Computed values

We ran hybrid DFT (HSE06) on interstitial H near the interface of amorphous Al2O3 on ZnO(11-20) (5.5 Å into the ZnO from interface 1, bonded to 1 O at charge +1, bonded to 3 Zn at charge -1) (remark: one site in one model; a metastable level; this method missed its lab check) and found that its position of the vertical 0 → -1 level above the top of the valence band of ZnO is 3.01 eV, its ionic relaxation energy in charge state -1 after a vertical transition from charge state 0 is 0.95 eV, its position of the vertical -1 → 0 level above the top of the valence band of ZnO is 1.18 eV, its ionic relaxation energy in charge state 0 after a vertical transition from charge state -1 is 0.88 eV and its ΔQ = (Σ mi ΔR_i²)^½ between charge states 0 and -1 is 3.1 amu^½ Å.